Within B2GP-PLYP-D3(BJ)//ωB97X-D3(BJ), the gas-phase dissociation SiMe2(NHSiMe3) → SiMe(NHSiMe3) + CH3 (remark: not checked against measurements) is found to have a bond dissociation energy (BDE) at 0 K of 2.13 eV.

Randomly placed Ti vacancies in TiSi2 (Cmcm) (12.1 per 100 lattice sites, or 36% of the Ti sites, atoms at rest, averaged over directions) was studied in r2SCAN + Kubo-Greenwood on PBEsol geometries (remark: not checked against measurements; a cell changed shape, which a film might not allow), where its residual resistivity ρ_0 equals 155 μΩ·cm and its residual resistivity per unit defect concentration equals 13 μΩ cm per % of sites.

The reaction [C2H3O2]* + Ru(tmm)(CO)3 → [C2H3O2]Ru(tmm)(CO)2* + CO (Ru(tmm)(CO)3 = tricarbonyl(trimethylenemethane)ruthenium) at a full inhibitor layer of acetic acid (bound by AcOH + OH* → C2H3O2* + H2O; 0.7 per nm²) on methylated amorphous SiO2 with 2.8 × 10¹⁴ Si-CH3/cm² and 1.4 × 10¹⁴ OH/cm² (SiOCH model) (supercell area 1.45 nm², p_gas = 10 Pa) was studied in transition-state theory on HSE06-D3(BJ)//r2SCAN+rVV10 (remark: not checked against measurements; an unconfirmed saddle; one patch of a glass that a learned potential made; the slab may have a lower form; with estimated vibrations), where its log10 of the net turnover frequency in s⁻¹ at 150 °C, neglecting competing reactions equals -19.1, its log10 of the net turnover frequency in s⁻¹ at 250 °C, neglecting competing reactions equals -15.6 and its log10 of the net turnover frequency in s⁻¹ at 350 °C, neglecting competing reactions equals -13.1.

Within LAK on r2SCAN geometries, an In atom (bonded to 6 O; 3.82 Å from the defect) at interstitial H (charge +1; as a hydroxyl; nearest metals Ga at 2.4 Å, Zn at 2.7 Å, Zn at 2.8 Å, Zn at 2.9 Å and Ga at 3.0 Å) in a-In–Ga–Zn–O with cation ratio In:Ga:Zn = 3:1:1 (remark: such values missed their lab check, which had only other elements; a learned potential made the glass) is found to have a ¹¹⁵In quadrupolar coupling constant C_Q of 197 MHz.